| Formula | Space group | Functional | Energy of formation [eV per atom] |
|---|---|---|---|
| trigonal ordered CdS₀.₂₅Te₀.₇₅ | P3m1 | r2SCAN | -0.59 |
| tetragonal Pd1 Ti1 Zr1 | P4/nmm | MACE-MPA-0 (machine-learned potential) | -0.46 |
| tetragonal Co2 Cu5 Ni1 | I4/mmm | r2SCAN | 0.12 |
| tetragonal Ni1 Pd2 Ta1 | P4/mmm | r2SCAN | -0.21 |